Computed values

Crystal	Symmetry	Case	Functional	Remark	Result
SiO2 on Si(111)	-	O atom (bonded to 2 Si at 1.62 to 1.67 Å with an angle of 137°; 3.2 Å from the defect's centre; 0.8 Å into the amorphous SiO2 from the interface) at interstitial H (charge -1; 2.4 Å into the amorphous SiO2 from the interface) in a stack	PBEsol ΔSCF on HSE06 geometries	atoms' shifts narrowly missed their lab check; one small model of the interface; a bond of the stack has broken	ΔE<sub>B</sub>(O 1s) relative to the same atom in the defect-free system -0.30 eV; initial-state contribution to the O 1s core-level shift relative to the same atom without the defect -0.30 eV; screening part of the defect-induced O 1s core-level shift (same atom, with vs. without the defect) 0.00 eV
gaseous RuF3	-	name: ruthenium trifluoride	binary-encounter-Bethe (BEB) theory on G0W0 levels//ωB97X-D3(BJ)	not checked against measurements	rate coefficient for ionization by electron impact (Maxwell–Boltzmann distribution, k_BT_e = 2 eV) 6.8e-17 m³/s; rate coefficient for ionization by electron impact (Maxwell–Boltzmann distribution, k_BT_e = 3 eV) 7.9e-16 m³/s; rate coefficient for ionization by electron impact (Maxwell–Boltzmann distribution, k_BT_e = 5 eV) 6.8e-15 m³/s; rate coefficient for ionization by electron impact (Maxwell–Boltzmann distribution, k_BT_e = 10 eV) 4.4e-14 m³/s
cubic TiN	Fm-3m	interstitial Cd	RPBE on r2SCAN geometries	not checked against measurements; it pushes an atom of Ti off its site	E<sub>sol</sub>(Cd) vs. bulk Cd 13.65 eV
InF<sub>3</sub> (01-12)	-	ligand transfer F* + AlCl(CH3)2 → CH3* + AlFCl(CH3), which hands CH3 to a top In atom (originally bonded to 6 F; already with 1 CH3 in place of as many F), 1.17 nm² supercell	rev-vdW-DF2//r2SCAN+rVV10	not checked against measurements	E<sub>ads</sub> before reaction (negative = bound) -2.14 eV; ΔE<sub>r</sub> between separated reactants and separated products, surface in its lowest-lying structure found -0.30 eV
cristobalite-like GeSe2	I-42d	Pt on Ge's site, with the pure elements as reservoirs	rev-vdW-DF2 with HSE06 band edges	a lower state may be missing; not checked against measurements	defect formation energy with E<sub>F</sub> halfway between the VBM and CBM 1.59 eV; energetically most favorable charge state, Fermi level halfway between VBM and CBM 0.00 e
polar o-HfO<sub>2</sub> with 6.25% of the cations replaced by Na and 4.69% of the O sites left vacant as compensation	-	stress-free, single Hf<sub>30</sub>Na<sub>2</sub>O<sub>61</sub> special quasirandom structure, collective polarization reversal through the nonpolar tetragonal intermediate	r2SCAN+rVV10	the tetragonal structure is distorted	average volume per cation in the transition-state structure 33.40 Å3; computed energy band gap (at the transition state) 4.55 eV
hexagonal La2O3	P-3m1	Si on La's site next to Sr on La's site, charge +1, spin 1/2, about C1 symmetry, nucleus: Si with 4 O at 1.65 to 1.67 Å, part of the defect, 3.4 Å from the atom with the most spin	PBEsol on HSE06 geometries	a lower, rearranged state exists	local spin population from Voronoi analysis 0.001 electrons
H-covered Ge(001)-2×1	-	reaction GaCH3(g) + H* → GaH(CH3)* (insertion in a surface bond) at a surface Ge atom, 2.56 nm² cell	ωB97M-V//r2SCAN+rVV10	not checked against measurements	E<sub>ads</sub> before reaction (negative = bound) -0.28 eV; energy of the product relative to the separated reactants -1.25 eV
boundary diffusion of Mg in hcp Ru along the (11-21)[1-100] symmetric tilt boundary	-	-	DFT (PBEsol)	the same calculation in r2SCAN missed its lab check	ΔE<sub>seg</sub> (reference: most stable solute site in bulk Ru, negative = segregation favored) -0.63 eV
one palladium atom incorporated in MnP-type RhSi at the silicon lattice site 4.2 Å below the (011) surface terminated by silicon	-	indexed with b < a < c	BEEF-vdW on rescaled rev-vdW-DF2 geometries	the same calculation in rev-vdW-DF2 missed its lab check on pure metals	E<sub>f</sub>(Pd_Si) with respect to solid Pd and Si 2.91 eV
SiH(OCH<sub>3</sub>)<sub>3</sub> + H<sub>2</sub> → SiH<sub>2</sub>(OCH<sub>3</sub>)<sub>2</sub> + CH<sub>3</sub>OH protolysis transition state in the gas phase	-	singlet PES	ωB97X-D3(BJ)	-	breaking Si–O bond length 1.85 Å; Si–O Mayer BO (bond being broken) 0.64; breaking H–H bond length 1.14 Å; Mayer BO (H-H, breaking) 0.38; distance between the Si and H atoms of the bond being made 1.81 Å; Mayer bond order (MBO) of the Si–H bond being formed 0.49
initially bare Nb(110), after adsorbing 1.1 N per nm²	-	0.92 nm² cell	r2SCAN+rVV10	-	back bonds broken per computational cell 0